Computed values

Within PBEsol ΔSCF on r²SCAN+rVV10 geometries, a Cl atom (bonded to C of the surface) of reacted Cl2 (split into CH3Cl (with CH3 from the slab, with no bond to the surface) and Cl (on Si)) on (101)-oriented α-cristobalite SiO₂ with 4.9 × 10¹⁴ surface Si-CH₃ groups/cm² (coverage 0.61 per nm²) (remark: not checked against measurements; other products may be lower) is found to have a Cl 2p3/2 binding energy shift relative to Cl bonded to Cl in gas-phase Cl₂ of -2.77 eV.
A free-standing 1.5 nm diameter [100] nanowire of NiSi (Pnma, no. 62) (76 atoms per repeat, as Ni38Si38, 300 K, current along the wire) was studied in PBEsol on rescaled r²SCAN geometries (remark: not checked against measurements; the k-mesh may miscount a channel), where its ballistic conductance at E − EF = -0.2 eV equals 7.65 G₀, its ballistic conductance at E − EF = -0.1 eV equals 8.62 G₀, its ballistic conductance at E − EF = +0.1 eV equals 8.79 G₀ and its ballistic conductance at E − EF = +0.2 eV equals 7.99 G₀.